r²SCAN gives Zn5GaAl2 (Pbam) an imaginary dielectric function ε_2 (interband only) at 3 eV of 9.8 and an imaginary dielectric function ε_2 (interband only) at 5 eV of 1.4.
r²SCAN predicts that Nb6CS2 (P21/c) has an imaginary dielectric function ε_2 (interband only) at 0.5 eV of 105, an imaginary dielectric function ε_2 (interband only) at 0.75 eV of 73, an imaginary dielectric function ε_2 (interband only) at 1 eV of 51, an imaginary dielectric function ε_2 (interband only) at 1.25 eV of 41, an imaginary dielectric function ε_2 (interband only) at 1.5 eV of 33 and an imaginary dielectric function ε_2 (interband only) at 2 eV of 25.
r²SCAN predicts that In3Sn (Immm) has an imaginary dielectric function ε_2 (interband only) at 0.5 eV of 161, an imaginary dielectric function ε_2 (interband only) at 0.75 eV of 114, an imaginary dielectric function ε_2 (interband only) at 1 eV of 58, an imaginary dielectric function ε_2 (interband only) at 1.25 eV of 35, an imaginary dielectric function ε_2 (interband only) at 1.5 eV of 22 and an imaginary dielectric function ε_2 (interband only) at 2 eV of 16.
r²SCAN predicts that RhCu2Zn4 (#65) has an imaginary dielectric function ε_2 (interband only) at 3 eV of 7.6 and an imaginary dielectric function ε_2 (interband only) at 5 eV of 6.2.
r²SCAN gives Ba2RhIrSn4 (#38) an imaginary dielectric function ε_2 (interband only) at 3 eV of 11 and an imaginary dielectric function ε_2 (interband only) at 5 eV of 7.1.
r²SCAN gives Sr2Pd6Sb (#12) an imaginary dielectric function ε_2 (interband only) at 0.5 eV of 59, an imaginary dielectric function ε_2 (interband only) at 0.75 eV of 35, an imaginary dielectric function ε_2 (interband only) at 1 eV of 29, an imaginary dielectric function ε_2 (interband only) at 1.25 eV of 24, an imaginary dielectric function ε_2 (interband only) at 1.5 eV of 19 and an imaginary dielectric function ε_2 (interband only) at 2 eV of 14.
r²SCAN predicts that MgHfZr2N (#123) has an imaginary dielectric function ε_2 (interband only) at 3 eV of 14 and an imaginary dielectric function ε_2 (interband only) at 5 eV of 6.1.
r²SCAN gives RhPd2Cu (#123) an imaginary dielectric function ε_2 (interband only) at 0.5 eV of 83, an imaginary dielectric function ε_2 (interband only) at 0.75 eV of 76, an imaginary dielectric function ε_2 (interband only) at 1 eV of 59, an imaginary dielectric function ε_2 (interband only) at 1.25 eV of 44, an imaginary dielectric function ε_2 (interband only) at 1.5 eV of 34 and an imaginary dielectric function ε_2 (interband only) at 2 eV of 22.